| formula | system | theory | remark | result |
|---|---|---|---|---|
| Re at the bcc W Σ5 (210)[001] symmetric tilt GB | Γ = 1/0.90 atoms/nm² | DFT (r2SCAN) | not checked against measurements | surface segregation energy from a substitutional site in bulk W, solute left at its as-cleaved site (negative if bound) -0.40 eV |
| Cl segregated to the coincidence interface between W(001) and TiN(001) | interfacial solute density of one atom per 0.80 nm², 8:9 surface cells in coincidence at 45°, TiN side strained by -0.2% and -0.2% | DFT (r2SCAN) | not checked against measurements; an idealized interface, with no sites tried inside the TiN; a lower, rearranged form isn't counted | ΔE_seg^s, bulk W substitutional site → TiN fracture surface (negative if segregation is favored) -7.18 eV |